DFT results

formula; symmetry; theory; median photon energy of the optical transitions [eV]
CaLa2TiO6; R-3, No. 148; DFT (r2SCAN); 8.051
YScCu2Te4; P2/m, No. 10; WC; 2.767